Simulation summary

Calculations on an ordered monolayer of the phosphonic acid C12H27O3P (R-PO(OH)2 → RPO3H* + ½ H2, R = dodecyl) on clean Ru(0001) (3.17 molecules per nm², 1 per cell) with rev-vdW-DF2 (remark: this kind of calculation missed its lab check) yield a d_SAM (top uncoated-surface atom to top adsorbate atom, excl. H) of 12.4 Å.

Calculations on an ordered monolayer of the phosphonic acid C6H7O3P (R-PO(OH)2 → RPO3H* + ½ H2, R = phenyl) on clean Ir(111) (4.49 molecules per nm², 2 per cell) with rev-vdW-DF2 (remark: this kind of calculation missed its lab check) yield a d_SAM (top uncoated-surface atom to top adsorbate atom, excl. H) of 7.2 Å.

With rev-vdW-DF2, we obtain for an ordered monolayer of the carboxylic acid C8H8O2 (R-COOH → RCOO* + ½ H2, R = benzyl) on clean Al(111) (3.63 molecules per nm², 1 per cell) (remark: this kind of calculation missed its lab check) a d_SAM (top uncoated-surface atom to top adsorbate atom, excl. H) of 6.5 Å.